Computed values

Task: estimate the r²SCAN+U result for LiNiF4 in P21/c (remark: the magnetic order is undecided).
Answer: largest atomic moment 0.97 μB, magnetisation 0.19 T and lead of parallel spins over the best other order 0.0 meV per magnetic atom

Task: estimate the DFT-r2SCAN result for LiFeGe in Cmcm (NSP calculation).
Answer: density 6.25 g/cm³, cohesive energy 3.24 eV/atom and states at Fermi level 0.468 per eV per atom

Task: estimate the DFT-r2SCAN result for La4Pt11Au3 in R-3m.
Answer: volume 19.6 Å³ per atom

Q: What does DFT-r2SCAN give for RbF·2H2O in Fmm2?
A: The calculated least direct gap is 5.98 eV.

Q: What does DFT-PBE give for K3TaTe4 in Cmc2_1?
A: The volume is 41.0 Å³ per atom.

Q: What does r²SCAN+rVV10 give for CsClO4·H2O in P21?
A: The volume is 15.3 Å³ per atom.

Q: What does DFT-PBE give for BaCrSb3 in Cmcm?
A: The density is 6.01 g/cm³, the energy above competing phases is 117 meV/atom, the cohesive energy is 3.15 eV/atom and the states at Fermi level is 0.36 per eV per atom.

Q: What does DFT-r2SCAN give for CuMn4S8 in R-3?
A: The density is 3.72 g/cm³, the cohesive energy is 3.67 eV/atom and the states at Fermi level is 0.169 per eV per atom.

Q: What does DFT-PBE give for Cs2TlI3 in Cmc21?
A: The density is 3.42 g/cm³, the energy above competing phases is 44 meV/atom and the cohesive energy is 2.46 eV/atom.

Q: What does r²SCAN+U give for LiFe2OF5 in I4_1md?
A: The magnetic moment is 0.00 μB per atom.

Task: estimate the r²SCANh result for Ac4BiO4Br in Cmmm.
Answer: calculated band gap 2.45 eV

Task: estimate the DFT-r2SCAN result for Li2Th5Sb4O6 in P4mm.
Answer: density 8.42 g/cm³, energy above competing phases 45 meV/atom, cohesive energy 6.15 eV/atom and states at Fermi level 0.04 per eV per atom

Q: What does DFT-PBEsol give for Ti2TcCoB2 in P2_1/m?
A: The magnetic moment is 0.00 μB per atom.

Task: estimate the r²SCAN+rVV10 result for potassium hexabromostannate(IV) (K2SnBr6) in R3.
Answer: magnetic moment 0.00 μB per atom

Task: estimate the r²SCAN+U result for Ca2MoCl6 in Imma.
Answer: formation energy -2.07 eV per atom

Q: What does DFT-r2SCAN give for Sr2MnRuO6 in P4/mcc?
A: The formation energy is -2.32 eV per atom.

Q: What does r²SCAN+rVV10 give for NaTlZn2F6 in P4/mmm?
A: The magnetic moment is 0.00 μB per atom.

Q: What does DFT-PBE give for VOs in Pm-3m (NSP calculation)?
A: The density is 14.55 g/cm³, the cohesive energy is 7.12 eV/atom and the states at Fermi level is 1.44 per eV per atom.

Q: What does PBEsol+U give for K3U4O12 in P4mm?
A: The strength of the strongest infrared line is 7719 km/mol per formula unit, the strength per volume of all the infrared lines is 98.59 km/mol per Å³, the share of the strongest infrared line in the strength of all is 25 % and the highest vibration at Γ, without the longitudinal shift is 792 cm⁻¹.

Task: estimate the r²SCAN+U result for K2InCrCl6 in R-3m.
Answer: largest atomic moment 2.83 μB, magnetisation 0.00 T and lead of parallel spins over the best other order -11 meV per magnetic atom

Task: estimate the DFT-PBE result for Y2ThURu4 in I-42m.
Answer: formation energy -0.27 eV per atom

Task: estimate the DFT-r2SCAN result for BeB2C2 in Cc.
Answer: electronic permittivity by r2SCAN 7.26

Q: What does DFT-r2SCAN give for MgCo2NiC in P4/mmm?
A: The magnetic moment is 0.00 μB per atom.

Q: What does PBE force theorem, mean field give for Fe7Al in Im-3m (transition: Curie)?
A: The mean-field Curie temperature by the force theorem is 1830 K.